First-principles data

With HSE12s+SOC, we obtain for Y₂In₂S in No. 166 a mean atomic volume of 26.5 Å³/atom.
With PET-OMat-S (machine-learned potential), we obtain for Zr₂AuAg in No. 123 a bulk modulus B of 109 GPa.
Calculations on ordered GaP₀.₆As₀.₄ in No. 44 with r2SCAN (remark: without LO-TO splitting) yield a highest Γ-point phonon frequency of 376 1/cm.
Calculations on lithium tetraselenophosphate in No. 31 with GW (G₀W₀@HSE06) yield a calculated band-gap energy of 3.79 eV.